barium pyroborate (Ba2B2O5) [Immm] by r2SCAN shifted to the HSE06 gap → direct optical absorption onset E_onset at 1 μm⁻¹ 5.95 eV, calculated optical absorption onset relative to Eg 1.40 eV, direct optical absorption onset E_onset at 10 μm⁻¹ 6.67 eV, α_dir(589 nm) 0.00 per μm, theoretical maximum power conversion efficiency of a 0.5 μm thick solar cell from direct absorption 0.0 %
lithium aluminum hexahydride (Li3AlH6) [P21/c] by r2SCAN shifted to the HSE06 gap → direct optical absorption onset E_onset at 1 μm⁻¹ 5.33 eV, calculated optical absorption onset relative to Eg 0.89 eV, direct optical absorption onset E_onset at 10 μm⁻¹ 5.78 eV, α_dir(589 nm) 0.00 per μm, theoretical maximum power conversion efficiency of a 0.5 μm thick solar cell from direct absorption 0.0 %
Li2In2GeS6 [Cc] by r2SCAN shifted to the HSE06 gap → direct optical absorption onset E_onset at 1 μm⁻¹ 3.57 eV, calculated optical absorption onset relative to Eg 0.44 eV, direct optical absorption onset E_onset at 10 μm⁻¹ 4.17 eV, α_dir(589 nm) 0.00 per μm, theoretical maximum power conversion efficiency of a 0.5 μm thick solar cell from direct absorption 1.2 %
Pb3(SeO3)2Cl2 [C2/c] by r2SCAN shifted to the HSE06 gap with spin–orbit coupling → direct optical absorption onset E_onset at 1 μm⁻¹ 3.82 eV, calculated optical absorption onset relative to Eg 0.08 eV, direct optical absorption onset E_onset at 10 μm⁻¹ 4.33 eV, α_dir(589 nm) 0.00 per μm, theoretical maximum power conversion efficiency of a 0.5 μm thick solar cell from direct absorption 0.3 %
Cs3RbCo2Cl8 [P-3m1] by r2SCAN+U+rVV10 shifted to the HSE06 gap → direct optical absorption onset E_onset at 1 μm⁻¹ 4.74 eV, calculated optical absorption onset relative to Eg 0.08 eV, direct optical absorption onset E_onset at 10 μm⁻¹ 5.03 eV, α_dir(589 nm) 0.00 per μm, theoretical maximum power conversion efficiency of a 0.5 μm thick solar cell from direct absorption 0.0 %
K4Mo2O6S2·3H2O [C2/c] by r2SCAN shifted to the HSE06 gap → direct optical absorption onset E_onset at 1 μm⁻¹ 4.42 eV, calculated optical absorption onset relative to Eg 0.04 eV, direct optical absorption onset E_onset at 10 μm⁻¹ 4.53 eV, α_dir(589 nm) 0.00 per μm, theoretical maximum power conversion efficiency of a 0.5 μm thick solar cell from direct absorption 0.0 %
C15H8FNO2 [P-1] by r2SCAN+rVV10 shifted to the HSE06 gap → direct optical absorption onset E_onset at 1 μm⁻¹ 3.40 eV, calculated optical absorption onset relative to Eg 0.20 eV, direct optical absorption onset E_onset at 10 μm⁻¹ 3.40 eV, α_dir(589 nm) 0.00 per μm, theoretical maximum power conversion efficiency of a 0.5 μm thick solar cell from direct absorption 1.6 %
Sr2Nb2O7 [C2/m] by r2SCAN shifted to the HSE06 gap → direct optical absorption onset E_onset at 1 μm⁻¹ 5.81 eV, calculated optical absorption onset relative to Eg 0.21 eV, direct optical absorption onset E_onset at 10 μm⁻¹ 5.86 eV, α_dir(589 nm) 0.00 per μm, theoretical maximum power conversion efficiency of a 0.5 μm thick solar cell from direct absorption 0.0 %
strontium tetrafluoroborate (Sr(BF4)2) [C2/m] by r2SCAN shifted to the HSE06 gap → direct optical absorption onset E_onset at 1 μm⁻¹ 11.25 eV, calculated optical absorption onset relative to Eg 0.43 eV, direct optical absorption onset E_onset at 10 μm⁻¹ 11.70 eV, α_dir(589 nm) 0.00 per μm, theoretical maximum power conversion efficiency of a 0.5 μm thick solar cell from direct absorption 0.0 %
SrGe2O5 [C2/c] by r2SCAN shifted to the HSE06 gap → direct optical absorption onset E_onset at 1 μm⁻¹ 4.79 eV, calculated optical absorption onset relative to Eg 0.44 eV, direct optical absorption onset E_onset at 10 μm⁻¹ 5.62 eV, α_dir(589 nm) 0.00 per μm, theoretical maximum power conversion efficiency of a 0.5 μm thick solar cell from direct absorption 0.0 %
SrEu(OH)2I2 [Cm] by r2SCAN shifted to the HSE06 gap → direct optical absorption onset E_onset at 1 μm⁻¹ 3.29 eV, calculated optical absorption onset relative to Eg 0.61 eV, direct optical absorption onset E_onset at 10 μm⁻¹ 7.02 eV, α_dir(589 nm) 0.00 per μm, theoretical maximum power conversion efficiency of a 0.5 μm thick solar cell from direct absorption 2.4 %
C4H16Cl2N8NiS4 [I4] by r2SCAN+rVV10 shifted to the HSE06 gap → direct optical absorption onset E_onset at 1 μm⁻¹ 4.29 eV, calculated optical absorption onset relative to Eg 0.61 eV, direct optical absorption onset E_onset at 10 μm⁻¹ 4.51 eV, α_dir(589 nm) 0.00 per μm, theoretical maximum power conversion efficiency of a 0.5 μm thick solar cell from direct absorption 0.1 %
Cs3TmAc2Se6 [C2/m] by r2SCAN+rVV10 shifted to the HSE06 gap (remark: 4f levels left out) → direct optical absorption onset E_onset at 1 μm⁻¹ 3.29 eV, calculated optical absorption onset relative to Eg 0.29 eV, direct optical absorption onset E_onset at 10 μm⁻¹ 3.50 eV, α_dir(589 nm) 0.00 per μm, theoretical maximum power conversion efficiency of a 0.5 μm thick solar cell from direct absorption 2.1 %
FeC2O4·2H2O [C2/c] by r2SCAN+U+rVV10 shifted to the HSE06 gap → direct optical absorption onset E_onset at 1 μm⁻¹ 4.15 eV, calculated optical absorption onset relative to Eg 1.33 eV, direct optical absorption onset E_onset at 10 μm⁻¹ 5.72 eV, α_dir(589 nm) 0.00 per μm, theoretical maximum power conversion efficiency of a 0.5 μm thick solar cell from direct absorption 0.8 %
ZnMnPa2O8 [C2] by r2SCAN shifted to the HSE06 gap → direct optical absorption onset E_onset at 1 μm⁻¹ 3.22 eV, calculated optical absorption onset relative to Eg 0.09 eV, direct optical absorption onset E_onset at 10 μm⁻¹ 3.75 eV, α_dir(589 nm) 0.00 per μm, theoretical maximum power conversion efficiency of a 0.5 μm thick solar cell from direct absorption 2.6 %
sodium tripolyphosphate (Na5P3O10) [C2/c] by r2SCAN shifted to the HSE06 gap → direct optical absorption onset E_onset at 1 μm⁻¹ 7.62 eV, calculated optical absorption onset relative to Eg 1.04 eV, direct optical absorption onset E_onset at 10 μm⁻¹ 8.46 eV, α_dir(589 nm) 0.00 per μm, theoretical maximum power conversion efficiency of a 0.5 μm thick solar cell from direct absorption 0.0 %